According to ωB97M-V with measured sublimation enthalpies, the reaction Rh(MeCp)(chd)(g) + 53/2 N2O(g) → Rh(s) + 12 CO2(g) + 5 H2(g) + 53/2 N2(g) + 5/2 H2O(g) (chd: 1,3-cyclohexadiene) (remark: this method missed its lab check) has a ΔH$_{rxn}$(298 K) of -80.97 eV.
According to CCSD(T) with measured sublimation enthalpies, the reaction 3 MoO2Br2(g) + 4 NH3(g) → Mo(s) + 2 MoOBr3(g) + 2 H2(g) + 2 N2(g) + 4 H2O(g) has a ΔH$_{rxn}$(298 K) of 1.15 eV.
At the CCSD(T) with measured sublimation enthalpies and rev-vdW-DF2's formation energy of the solid level, the reaction Sc(Me-amd)Cp2(g) + 3/2 SiH3N(CH3)2(g) → ScSi(s) + 27/4 C2H4(g) + 7/2 HCN(g) + 1/2 SiH4(g) (Me-amd: N,N'-dimethylacetamidinate) shows a ΔH$_{rxn}$(298 K) of 8.76 eV.
At the ωB97M(2) with measured sublimation enthalpies and rev-vdW-DF2's formation energy of the solid level, TiSi deposition via TiI4(g) + 2 SiH3N(CH3)2(g) → TiSi(s) + SiI4(g) + 2 HN(CH3)2(g) + 2 H2(g) (remark: the same calculation in ωB97M-V missed its lab check) shows a ΔH$_{rxn}$(298 K) of 0.51 eV.
According to ωB97M-V with measured sublimation enthalpies and rev-vdW-DF2's formation energy of the solid, the reaction Co(Me-amd)2(g) + Si2H6(g) → CoSi2(s) + 2 CH3CHNCH3(g) + 2 HCN(g) + 4 H2(g) (Me-amd: N,N'-dimethylacetamidinate) (remark: this method missed its lab check) has a ΔH$_{rxn}$(298 K) of 0.14 eV.
According to ωB97M(2) with measured sublimation enthalpies, the reaction Cu(acac)2(g) + 2/3 CH3CH(CH3)OH(g) → Cu(s) + 2 CH3C(CH3)O(g) + 2 CH2CO(g) + C2H2(g) + 2/3 H2O(g) (acac: acetylacetonate) (remark: the same calculation in ωB97M-V missed its lab check) has a ΔH$_{rxn}$(298 K) of 4.18 eV.
At the ωB97M(2) with measured sublimation enthalpies and rev-vdW-DF2's formation energy of the solid level, the reaction RuCp2(g) + 17/7 Al(CH3)3(g) → RuAl(s) + 10/7 Al(CH3)2Cp(g) + CpH(g) + 1/2 H2(g) + 16/7 CH4(g) (remark: the same calculation in ωB97M-V missed its lab check) shows a ΔH$_{rxn}$(298 K) of -1.03 eV.
At the ωB97M(2) with measured sublimation enthalpies level, the reaction Co(CO)3(NO)(g) + O3(g) → Co(s) + 3 CO2(g) + NO(g) (remark: the same calculation in ωB97M-V missed its lab check) shows a ΔH$_{rxn}$(298 K) of -6.30 eV.